First-principles data

formula, space group, system, method, remark, result, expt.
orthorhombic PdPS (palladium phosphide sulfide), Pbcn, "atomically thin sheet, 2 layers thick", HSE06+D3, -, theoretical smallest direct gap 2.285 eV, "bulk PdPS (Pbcn): band gap 1.4 eV (single crystal, 300 to 450 K, thermal gap, twice the activation energy, resistivity vs temperature)"
monoclinic GaBa2Te4, P2_1/m, "neutral tellurium-site vacancy (site 3 of 3), 28-atom cell, chemical potentials of the pure elements", r2SCAN+D3(BJ)-ATM, doubtful: it includes the strain energy of another functional's geometry, defect formation energy 0.98 eV, -
monoclinic In2Sr3As4, C2/m, -, r2SCAN+D4, -, theoretical widest gap near the Fermi level 0.482 eV; theoretical gap between filled and empty levels 0.482 eV, -
monoclinic Hf3Fe2Si4, C2/m, "(010)-oriented surface, t_film = 7.8 Å", DFT (PBEsol), -, surface energy 2.38 J/m2, -
Mn3Co3Si2, R3m, "(11-20) surface, 9.8 Å film", r2SCAN meta-GGA, -, net moment 1.75 μB/atom, -
monoclinic Ti5TaO12, C2/m, "nitrogen dopant on an oxygen site (site 2 of 5), site fraction 1/24", HSE06 hybrid DFT, -, substitution energy 2.69 eV, -
Cs2HOCl, P21/m, "(010) surface, 9.3 Å film", HSE06 hybrid DFT, -, theoretical band gap 4.59 eV, -
Y3Pd2Zn, P4/mmm, "Li substituting for Pd, 1 in 8", SCAN+rVV10, doubtful: it includes the strain energy of another functional's geometry, substitution energy 1.83 eV, -
tetragonal Zn2PtCo, P4/mmm, "aluminum dopant on a zinc site, site fraction 1/16", PBEsol+DMFT, -, largest lasting moment of a d shell in the paramagnet 0.852 μB; largest instantaneous moment of a d shell 1.518 μB, -
Zr2Ni2Sb, -, "(100) film, about 10 Å thick (on the ordered crystal's own axes)", PBEsol+DMFT, -, largest lasting moment of a d shell in the paramagnet 0.061 μB; largest instantaneous moment of a d shell 1.029 μB; mass enhancement of the quasiparticles 1.101, -
tetragonal Nb5Ge2Sb, I4/mcm, -, r2SCAN+SOC, -, density of states within about 0.4 eV of the Fermi level 0.534 states/eV per atom, -
tetragonal GaZn3Ca, I4mm, "lithium dopant on a gallium site, site fraction 1/5", DFT (PBEsol), -, density of states within about 0.4 eV of the Fermi level 0.430 states/eV per atom, -